Simulation summary

| compound | functional | remark | result |
|---|---|---|---|
| junction between InP and Cd₀.₁₂₅Mg₀.₈₇₅Se, coherently strained to (110)-oriented InP | HSE06+SOC | this method failed a lab check: barrier for electrons | electron barrier from the first layer into the second 0.605 eV |
| junction between CdS and Zn₀.₈₁₂₅Mg₀.₁₈₇₅S₀.₃₇₅Te₀.₆₂₅, coherently strained to (001)-oriented InP | HSE06+SOC | - | electron barrier from the first layer into the second 1.048 eV; hole barrier from the first layer into the second -1.059 eV; computed first layer's gap 2.092 eV; computed second layer's gap 2.080 eV |
| junction between ZnS₀.₂₅Te₀.₇₅ and Zn₀.₅Mg₀.₅S₀.₆₂₅Te₀.₃₇₅, coherently strained to (001)-oriented ZnS₀.₂₅Te₀.₇₅ | HSE06+SOC | - | electron barrier from the first layer into the second -0.005 eV; hole barrier from the first layer into the second 0.706 eV; computed first layer's gap 1.820 eV; computed second layer's gap 2.520 eV |
| junction between Al₀.₈₁₂₅Ga₀.₁₈₇₅As and ZnS₀.₁₈₇₅Se₀.₆₈₇₅Te₀.₁₂₅, coherently strained to (110)-oriented Ge | HSE06+SOC | this method failed a lab check: barrier for electrons | electron barrier from the first layer into the second -0.256 eV |
| Si0.15625Ge0.84375/Si0.40625Ge0.59375 on Ge(001) | HSE06+SOC | - | electron barrier from the first layer into the second -0.272 eV; hole barrier from the first layer into the second 0.138 eV; computed first layer's gap 0.844 eV; computed second layer's gap 0.710 eV |
| In0.1875Ga0.8125P/GaP on GaP(001) | HSE06+SOC | - | electron barrier from the first layer into the second 0.053 eV; hole barrier from the first layer into the second 0.091 eV; computed first layer's gap 2.075 eV; computed second layer's gap 2.218 eV |
| junction between AlAs₀.₁₈₇₅P₀.₈₁₂₅ and GaAs₀.₁₂₅P₀.₈₇₅, coherently strained to (001)-oriented GaP | HSE06+SOC | - | electron barrier from the first layer into the second 0.608 eV; hole barrier from the first layer into the second -0.542 eV; computed first layer's gap 2.029 eV; computed second layer's gap 2.095 eV |
| junction between Si₀.₅₃₁₂₅Ge₀.₄₆₈₇₅ and Ge, coherently strained to (001)-oriented Si₀.₅Ge₀.₅ | HSE06+SOC | - | electron barrier from the first layer into the second 0.270 eV; hole barrier from the first layer into the second -0.545 eV; computed first layer's gap 0.955 eV; computed second layer's gap 0.681 eV |
| junction between KSbO₃ and Sr₀.₅Ca₀.₅TiO₃, coherently strained to (001)-oriented Sr₀.₅Ca₀.₅TiO₃ | a dielectric-dependent hybrid+SOC | this method failed a lab check: barrier for electrons | electron barrier from the first layer into the second 2.608 eV |
| junction between La₀.₅Y₀.₅ScO₃ and AgNbO₃, coherently strained to (001)-oriented SrTiO₃ | a dielectric-dependent hybrid+SOC | this method failed a lab check: barrier for electrons | electron barrier from the first layer into the second -3.308 eV |
| junction between β-Al₁.₂₅In₀.₅Ga₀.₂₅O₃ and β-Ga₂O₃, coherently strained to (001)-oriented β-Ga₂O₃ | a dielectric-dependent hybrid+SOC | - | electron barrier from the first layer into the second -0.412 eV; computed first layer's gap 5.597 eV; computed second layer's gap 5.041 eV |
| junction between GaSb and Al₀.₃₁₂₅Ga₀.₆₈₇₅P₀.₁₂₅Sb₀.₈₇₅, coherently strained to (001)-oriented GaSb | HSE06+SOC | - | electron barrier from the first layer into the second 0.167 eV; hole barrier from the first layer into the second 0.167 eV; computed first layer's gap 0.589 eV; computed second layer's gap 0.923 eV |
| junction between Ba₀.₅Sr₀.₅HfO₃ and SrSnO₃, coherently strained to (001)-oriented SrSnO₃ | a dielectric-dependent hybrid+SOC | this method failed a lab check: barrier for electrons | electron barrier from the first layer into the second -1.947 eV |
| junction between GaAs₀.₅₆₂₅Sb₀.₄₃₇₅ and In₀.₆₂₅Al₀.₁₈₇₅Ga₀.₁₈₇₅As, coherently strained to (001)-oriented InP | HSE06+SOC | - | electron barrier from the first layer into the second -0.279 eV; hole barrier from the first layer into the second 0.445 eV; computed first layer's gap 0.690 eV; computed second layer's gap 0.856 eV |
| junction between Cd₀.₆₈₇₅Mg₀.₃₁₂₅Se₀.₉₃₇₅Te₀.₀₆₂₅ and Hg₀.₄₃₇₅Cd₀.₅₆₂₅Se, coherently strained to (110)-oriented MgSe₀.₆₈₇₅Te₀.₃₁₂₅ | HSE06+SOC | - | electron barrier from the first layer into the second -0.839 eV; hole barrier from the first layer into the second -0.376 eV; computed first layer's gap 1.825 eV; computed second layer's gap 0.610 eV |
| junction between InAs₀.₉₃₇₅Sb₀.₀₆₂₅ and AlSb, coherently strained to (110)-oriented GaSb | HSE06+SOC | - | electron barrier from the first layer into the second 1.391 eV; hole barrier from the first layer into the second -0.167 eV; computed first layer's gap 0.209 eV; computed second layer's gap 1.433 eV |